Simulation summary

crystal & case & theory & remark & result \\
\hline
amorphous In-Ga oxide (In:Ga = 1:2) & O atom (neighbours Ga at 1.91 Å (which has 5 O), In at 2.14 Å (5 O), In at 2.16 Å (5 O)), defect-free, quenched sample 5, 1 eV broadening, energy scale calibrated to ZnO's measured peak & r2SCAN with a full core hole & not checked against measurements; a learned potential made the glass & peak absorption cross section at the oxygen K edge (1st peak out of 2) 0.97 Mb; O K-edge absorption cross section at the 2nd of 2 peaks 0.90 Mb \\
amorphous oxide with a metal composition of In:Ga:Zn = 5:1:6 & Zn atom (bonded to 5 O; 3.98 Å from the defect) at an O vacancy holding one H (charge +1; as H on metal; the missing O was bonded to 4 Zn; nearest metals Zn at 1.9 Å, Zn at 1.9 Å, Zn at 1.9 Å, Zn at 2.2 Å and Ga at 3.4 Å) & HSE06 on r2SCAN geometries & such values missed their lab check; a learned potential made the glass & C_Q(⁶⁷Zn) 18.5 MHz \\